Computed values

According to vdW-DF3-opt1, monoclinic La2 Si1 Zn1 (P2$_{1}$/m) has a density of electronic states g(E) within roughly 0.2 eV on either side of the Fermi level of 0.915 states/eV per atom.
According to r2SCAN+SOC, the (11-20) face of hexagonal Al1 C2 Ru1 Zr4 (P-6m2) (6.5 Å film) (remark: doubtful) has a density of electronic states g(E) within roughly 0.2 eV on either side of the Fermi level of 0.535 states/eV per atom.
At the HSE06 level, the (001) face of orthorhombic In6 La5 Sr1 (Immm) (8.3 Å film) shows a density of electronic states g(E) within roughly 0.2 eV on either side of the Fermi level of 1.020 states/eV per atom.
According to r2SCAN, the (10-11) face of rhombohedral Ag4 Au1 (R-3m) (9.9 Å film) has a density of electronic states g(E) within roughly 0.2 eV on either side of the Fermi level of 0.249 states/eV per atom.
According to LDA, the (010) surface of ZrCoGa2 (Cmcm) (9.4 Å film) has a density of electronic states g(E) within roughly 0.2 eV on either side of the Fermi level of 0.773 states/eV per atom.
At the N12 level, the (010) face of orthorhombic Ba1 Co2 Ga5 (Immm) (6.9 Å film) (remark: doubtful) shows a density of electronic states g(E) within roughly 0.2 eV on either side of the Fermi level of 0.576 states/eV per atom.
At the r2SCAN+SOC level, monoclinic In2 La2 Pd1 (C2/m) shows a density of electronic states g(E) within roughly 0.2 eV on either side of the Fermi level of 0.706 states/eV per atom.
According to HSE06, the (100) face of monoclinic Ni1 P3 W2 (C2/m) (12.1 Å film) has a density of electronic states g(E) within roughly 0.2 eV on either side of the Fermi level of 0.391 states/eV per atom.
At the LDA level, the (110) surface of Pt3Sn4 (C2/m) (8.0 Å film) shows a density of electronic states g(E) within roughly 0.2 eV on either side of the Fermi level of 0.527 states/eV per atom.
At the PBEsol level, CoPtNi2Al4 (P4mm) shows a density of electronic states g(E) within roughly 0.2 eV on either side of the Fermi level of 0.424 states/eV per atom, a DOS spin polarization near E$_{F}$ of 12.20 %, a G$_{H}$ of 66.44 GPa, a polycrystalline Young's modulus (Hill) of 177.8 GPa, an elastic constant C$_{11}$ of 215.6 GPa and an elastic constant C$_{12}$ of 161.0 GPa.
According to r2SCAN, the (110) surface of TaCo (Cmcm) (12.7 Å film) has a density of electronic states g(E) within roughly 0.2 eV on either side of the Fermi level of 0.990 states/eV per atom.
According to r2SCAN, the (010) surface of CuGe2As3 (Imm2) (5.9 Å film) has a density of electronic states g(E) within roughly 0.2 eV on either side of the Fermi level of 0.217 states/eV per atom.
According to r2SCAN, the (100) face of tetragonal As1 Cu2 Sb1 Sr1 (P4/nmm) (6.6 Å film) has a density of electronic states g(E) within roughly 0.2 eV on either side of the Fermi level of 0.447 states/eV per atom.
According to HSE06, the (100) face of tetragonal Ba1 Sc1 Sn1 (P4/nmm) (12.4 Å film) has a density of electronic states g(E) within roughly 0.2 eV on either side of the Fermi level of 0.915 states/eV per atom.
According to r2SCAN, the (010) face of orthorhombic Ge4 Sc1 Zr1 (Amm2) (5.7 Å film) has a density of electronic states g(E) within roughly 0.2 eV on either side of the Fermi level of 0.709 states/eV per atom.
According to PBEsol, the (11-20) face of rhombohedral Cu1 La1 Rh1 Zn1 (R3m) (8.5 Å film) has a density of electronic states g(E) within roughly 0.2 eV on either side of the Fermi level of 0.587 states/eV per atom.